LiGeSbTe3 in R3m, No. 160 was studied in r2SCAN+rVV10, where its frequency of the lowest-lying optic mode at the zone centre equals 27 cm^-1 and its maximum phonon frequency ω_max at Γ (with NAC) equals 353 cm^-1. Within r2SCAN+rVV10, Tl2AcAgTe3 in R3m, No. 160 is found to have a crystal density of 7.54 g/cm³, a signed distance to the hull of all other phases (positive above) of 32 meV atom⁻¹ and a cohesion energy of 3.59 eV/atom. Within DFT (r2SCAN), Rh2SbTe2 in P63/mmc, No. 194 is found to have an intrinsic resistivity at 300 K of 35 micro-ohm cm. Li2Si3B2O10 in C2 was studied in hybrid DFT (HSE06), where its calculated E_gap equals 8.1 eV. Within DFT (r2SCAN), BaRh6P4 in P-6m2, No. 187 is found to have a crystal density of 8.95 g/cm³, a signed distance to the hull of all other phases (positive above) of 196 meV atom⁻¹, a cohesion energy of 5.15 eV/atom and a density of states at the Fermi level of 0.48 per eV per atom. Na4CuAuAs2 in C2/m, No. 12 was studied in r2SCAN+rVV10, where its crystal density equals 4.96 g/cm³, its signed distance to the hull of all other phases (positive above) equals -11 meV atom⁻¹ and its cohesion energy equals 2.84 eV/atom. KHfS2 in R-3m was studied in DFT (PBE), where its formation energy per atom equals -1.5 eV/atom. Within r2SCAN+rVV10, LiNb2S4 in R-3m, No. 166 is found to have a cell volume per atom of 17 A^3/atom. ordered BiI0.5Br0.5 in C2/m, No. 12 was studied in r2SCAN+rVV10, where its crystal density equals 6.84 g/cm³, its signed distance to the hull of all other phases (positive above) equals 16 meV atom⁻¹ and its cohesion energy equals 2.43 eV/atom. NiMnSc2O6 in R3, No. 146 was studied in a switching path (energies and Berry phases in r2SCAN+U), where its intrinsic coercive field equals 79.8 MV/cm. MoBeGa2 in I4/mmm, No. 139 was studied in a learned potential, on a structure that the potential relaxed and DFT didn't, where its MLIP-relaxed volume (no DFT relaxation) equals 13.19 A^3/atom, its formation energy from a machine-learning potential on its own relaxed structure without DFT relaxation equals -0.188 eV/atom and its ΔE_MLIP vs. competing phases (MLIP-relaxed, not DFT-relaxed) equals 39 meV atom⁻¹. Lu2TiO5 in P-1, No. 2 was studied in DFT (r2SCAN), where its magnetic moment per atom equals 0.0 μB/atom. TlCu4Se3 in P4/mmm was studied in DFT (PBEsol), where its product λ⟨ω²⟩ of EPC constant and mean square phonon frequency equals 41 meV² and its ω_log equals 8.4 meV. Lu2Ge2O7 in P41212 (compare: structure) was studied in PBEsol against the same structure, where its ΔE (PBEsol) with respect to the trial's reported lower-lying structure equals 42 meV atom⁻¹. CaNiZnGe2 in I-4m2, No. 119 was studied in DFT (PBEsol), where its minimum eigenvalue of the electron-phonon resistivity tensor ρ_e-ph at 300 K equals 14.28 micro-ohm cm, its electrical resistivity anisotropy ratio (max/min) equals 1.31, its Ziman resistivity ρ_e-ph at T = 77 K equals 2.95 micro-ohm cm, its phonon-limited (1/ρ)(dρ/dT) at T = 300 K equals 0.36 % per K, its Drude scattering time τ at 300 K equals 11.8 fs and its plasma frequency (PBEsol) equals 4.95 eV. NaCd4P3 in P4/mmm, No. 123 (temperature: 300) was studied in PET-OMAD, anharmonic (SCPH) (on a structure that the potential relaxed and DFT didn't), where its lowest static mode wavenumber in the superlattice at 300 K from SCPH using a machine-learned force field equals -7 cm^-1, its static-limit frequency of the lowest-lying mode that doubles the unit cell, from SCPH at 300 K with a machine-learned force field equals -7 cm^-1, its σ^A(300 K) from SCPH using an ML potential equals 0.37 and its vibrational contribution to the free energy at 300 K by SCPH with a machine-learned force field (MLFF) equals -55.2 meV atom⁻¹. Within DFT (r2SCAN), Mg2PtCd in Fm-3m is found to have a hyperbolic bandwidth of 0.00 eV, a chroma C* of 6, a color coordinate L* of 90, a redness (a*) of -6, a colour coordinate b* of 1 and a smallest principal value of ħω_p of 7.79 eV. Within r2SCAN+rVV10, PN2H in P212121 is found to have a cell volume per atom of 9 A^3/atom. Within r2SCAN, from the Fermi surface, Li11Ge2Si2 in C2/m is found to have a mean free-carrier plasma frequency ω_pl of 3.02 eV. ThSeS in Pnma was studied in hybrid DFT (HSE06), where its cell volume per atom equals 24 A^3/atom. 3R-CuRhO2 was studied in DFT (r2SCAN), where its crystal density equals 7.04 g/cm³, its signed distance to the hull of all other phases (positive above) equals -36 meV atom⁻¹ and its cohesion energy equals 4.56 eV/atom. Within DFT (PBEsol), BaLa2BeO5 in I4/mcm (remark: without LO-TO splitting) is found to have an ω_max(Γ) of 633 cm^-1. CuBeF4 in Pnma, No. 62 was studied in r2SCAN+rVV10, where its calculated E_gap equals 1.1 eV. (HBr)(HI)3 in R3, No. 146 was studied in r2SCAN+rVV10, where its main component V_zz of the iodine EFG tensor equals 93.38 10²¹ V/m², its I quadrupolar asymmetry parameter η_Q equals 0.11 and its highest ¹²⁷I nuclear quadrupole resonance (NQR) frequency equals 464.9 MHz.